Simulation summary

MoP (space group P-6m2), WC prototype, fully relaxed shear in the (0001)[1-100] slip system | r²SCAN | change in volume when sheared to 1.4% strain 0.0 % | change in volume when sheared to 3.5% strain 0.1 % | change in volume when sheared to 7% strain 0.4 % | change in volume when sheared to 10.5% strain 1.0 % | change in volume when sheared to 14% strain 1.7 % | change in volume when sheared to 17.5% strain 2.6 %
V (space group Im-3m), [100] tensile deformation with full transverse and shear relaxation | r²SCAN (remark: past the first instability in r2SCAN) | volume strain ε_V in tension at ε = 20% 5.8 %
Ru (space group P63/mmc), ordered alloy with Pt on 1 of 16 Ru sites, neutral Ru15Pt cell of symmetry P-6m2, in tension along [0001], other stresses relaxed | r²SCAN | volume strain ε_V in tension at ε = 1% 0.5 % | volume strain ε_V in tension at ε = 2.5% 1.4 % | volume strain ε_V in tension at ε = 5% 3.0 % | volume strain ε_V in tension at ε = 7.5% 4.6 % | volume strain ε_V in tension at ε = 8.8% 5.4 % | volume strain ε_V in tension at ε = 10% 6.1 %
CeO2 (space group Fm-3m), fluorite structure, uniaxial tension along [100], all other stress components relaxed | r²SCAN (remark: run without spin, though a magnetic state lies lower at the highest stress; past the first instability in r2SCAN) | volume strain ε_V in tension at ε = 7.5% 4.3 % | volume strain ε_V in tension at ε = 10% 5.8 % | volume strain ε_V in tension at ε = 12.5% 7.5 % | volume strain ε_V in tension at ε = 15% 9.1 % | volume strain ε_V in tension at ε = 17.5% 10.9 % | volume strain ε_V in tension at ε = 20% 12.8 %
Co (space group P63/mmc), in uniaxial strain normal to (11-20), lateral lattice held | PBEsol (remark: past the first instability in PBEsol) | volume strain ε_V in tension at ε = 30% 30.0 % | volume strain ε_V in tension at ε = 33% 33.0 % | volume strain ε_V in tension at ε = 36% 36.0 % | volume strain ε_V in tension at ε = 39% 39.0 % | volume strain ε_V in tension at ε = 42% 42.0 % | volume strain ε_V in tension at ε = 45% 45.0 %
IrAl3 (space group P6_3/mmc), Na3As prototype, fully relaxed shear in the (11-20)[1-100] slip system | r²SCAN | change in volume when sheared to 18.7% strain 2.6 % | change in volume when sheared to 19.2% strain 2.8 % | change in volume when sheared to 19.7% strain 3.0 % | change in volume when sheared to 20.1% strain 3.7 % | change in volume when sheared to 21% strain 4.0 %
CuAl2 (space group I4/mcm), C16 structure, in tension along [001], other stresses relaxed | r²SCAN | volume strain ε_V in tension at ε = 1% 0.5 % | volume strain ε_V in tension at ε = 2.5% 1.3 % | volume strain ε_V in tension at ε = 5% 2.5 % | volume strain ε_V in tension at ε = 5.6% 2.7 % | volume strain ε_V in tension at ε = 6.2% 2.9 % | volume strain ε_V in tension at ε = 6.9% 2.9 %
MgAl2O4 (space group Fd-3m), spinel structure, shear on (111) along [-1-12], other stresses relaxed | r²SCAN | change in volume when sheared to 1.4% strain 0.0 % | change in volume when sheared to 3.5% strain 0.0 % | change in volume when sheared to 7% strain 0.0 % | change in volume when sheared to 10.5% strain 0.0 % | change in volume when sheared to 14% strain 0.0 % | change in volume when sheared to 17.5% strain 0.2 %
RuSi (space group Pm-3m), under a constant hydrostatic pressure of 4 GPa, in tension along [111], other stresses relaxed, stress and strain counted from the hydrostatic state | r²SCAN (remark: past the first instability in r2SCAN) | volume strain ε_V in tension at ε = 25% 9.8 % | volume strain ε_V in tension at ε = 27.5% 10.8 % | volume strain ε_V in tension at ε = 30% 11.7 % | volume strain ε_V in tension at ε = 32.5% 12.5 %
SiC (space group F-43m), [210] tensile deformation with full transverse and shear relaxation | r²SCAN | volume strain ε_V in tension at ε = 15% 9.9 % | volume strain ε_V in tension at ε = 17.5% 11.5 % | volume strain ε_V in tension at ε = 20% 13.0 % | volume strain ε_V in tension at ε = 22.5% 14.4 % | volume strain ε_V in tension at ε = 25% 15.4 % | volume strain ε_V in tension at ε = 27.5% 16.3 %
SnS2 (space group P-3m1), 1T, shear along [2-1-10] on (0001), with the other stress components fully relaxed | r2SCAN+rVV10 (remark: the indices depend on the axes' setting, which may be turned 180° about c from the usual one) | change in volume when sheared to 8.8% strain 1.3 % | change in volume when sheared to 10.5% strain 1.7 %
GeTe (space group R3m), polar rhombohedral phase, uniaxial tensile stress along [2-1-13], lateral stresses relaxed | r²SCAN | volume strain ε_V in tension at ε = 1% 0.7 % | volume strain ε_V in tension at ε = 2.5% 1.7 % | volume strain ε_V in tension at ε = 5% 3.5 % | volume strain ε_V in tension at ε = 7.5% 5.2 % | volume strain ε_V in tension at ε = 8.8% 6.1 % | volume strain ε_V in tension at ε = 9.4% 6.6 %
Cu (space group Fm-3m), ordered alloy with Ge substituting for 1 of 16 Cu atoms, Cu15Ge (neutral, Im-3m), loaded in tension along [110] with the transverse and shear stresses relaxed | r²SCAN | volume strain ε_V in tension at ε = 8.8% 1.4 % | volume strain ε_V in tension at ε = 10% 1.3 %
PtAl2 (space group Fm-3m), fluorite lattice, [100] tensile loading under constant 4 GPa hydrostatic confinement, all other strains free to relax, stress and strain as increments from the hydrostatic preload | r²SCAN (remark: past the first instability in r2SCAN) | volume strain ε_V in tension at ε = 40% 10.0 % | volume strain ε_V in tension at ε = 42.5% 11.1 % | volume strain ε_V in tension at ε = 45% 12.2 % | volume strain ε_V in tension at ε = 47.5% 13.2 % | volume strain ε_V in tension at ε = 50% 14.3 % | volume strain ε_V in tension at ε = 52.5% 15.5 %
PdSi (space group Pnma), MnP structure with b < a < c, sheared on the (010) plane in the [100] direction, remaining stresses relaxed to zero | r²SCAN | change in volume when sheared to 21% strain 3.3 % | change in volume when sheared to 24.5% strain 4.0 % | change in volume when sheared to 28% strain 4.4 %
CoAl (space group Pm-3m), isotropic in-plane tensile strain, (111) orientation, out-of-plane lattice spacing optimized | r²SCAN (remark: run without spin, though a magnetic state lies lower at the highest stress) | relative volume change at 24% biaxial strain 46.8 %
In2O3 (space group Ia-3), bixbyite-type structure, in shear on (011) along [11-1], other stresses relaxed | r²SCAN | change in volume when sheared to 1.4% strain 0.0 % | change in volume when sheared to 3.5% strain 0.0 % | change in volume when sheared to 7% strain -0.1 % | change in volume when sheared to 10.5% strain -0.2 % | change in volume when sheared to 14% strain -0.3 % | change in volume when sheared to 17.5% strain -0.4 %
BaTiO3 (space group P4mm), tetragonal perovskite, (010)[101] shear, other stresses relaxed | r²SCAN (remark: in r2SCAN the structure is unstable, or nearly so, even before it's strained) | change in volume when sheared to 1.4% strain 0.4 %
Pt2Si (space group I4/mmm), in tension along [100], other stresses relaxed | r²SCAN | volume strain ε_V in tension at ε = 9.7% 2.6 %
MgF2 (space group P4_2/mnm), rutile-type structure, uniaxial tension along [100], other stresses relaxed | r²SCAN | volume strain ε_V in tension at ε = 15% 4.0 % | volume strain ε_V in tension at ε = 17.5% 4.9 % | volume strain ε_V in tension at ε = 20% 5.9 % | volume strain ε_V in tension at ε = 22.5% 6.9 % | volume strain ε_V in tension at ε = 25% 8.0 % | volume strain ε_V in tension at ε = 27.5% 9.2 %
GaSb (space group F-43m), sheared along [11-2] on the (111) plane with hydrostatic pressure held at 4 GPa, remaining stresses relaxed, stress and strain referenced to the hydrostatically compressed crystal | r²SCAN | change in volume when sheared to 21% strain -1.1 % | change in volume when sheared to 24.5% strain -1.6 % | change in volume when sheared to 26.3% strain -2.0 % | change in volume when sheared to 28% strain -2.3 % | change in volume when sheared to 29.8% strain -2.6 % | change in volume when sheared to 31.5% strain -3.0 %
W (space group Im-3m), ordered alloy with Ti substituting for 1 of 16 W atoms, neutral W15Ti supercell, space group Pm-3m, uniaxial tension along [100], transverse stresses relaxed | r²SCAN | volume strain ε_V in tension at ε = 1% 0.5 % | volume strain ε_V in tension at ε = 2.5% 1.2 % | volume strain ε_V in tension at ε = 5% 2.3 % | volume strain ε_V in tension at ε = 7.5% 3.3 % | volume strain ε_V in tension at ε = 10% 4.1 % | volume strain ε_V in tension at ε = 12.5% 4.9 %
GaAs (space group F-43m), ordered alloy with N substituting for 1 of 8 As atoms, neutral Ga8As7N supercell, space group F-43m, uniaxial tension along [111], all other stress components relaxed | r²SCAN (remark: the structure may change to another form before the highest stress) | volume strain ε_V in tension at ε = 6.6% 5.1 % | volume strain ε_V in tension at ε = 9.1% 7.2 % | volume strain ε_V in tension at ε = 11.6% 9.2 % | volume strain ε_V in tension at ε = 14.1% 11.3 % | volume strain ε_V in tension at ε = 16.6% 13.4 % | volume strain ε_V in tension at ε = 19.1% 15.7 %
NbN (space group Fm-3m), in shear on (111) along [1-10], other stresses relaxed | r²SCAN (remark: in r2SCAN the structure is unstable, or nearly so, even before it's strained) | change in volume when sheared to 1.4% strain 0.0 % | change in volume when sheared to 3.5% strain 0.0 % | change in volume when sheared to 7% strain 0.2 % | change in volume when sheared to 8.8% strain 0.3 % | change in volume when sheared to 9.6% strain 0.4 % | change in volume when sheared to 10.5% strain 0.4 %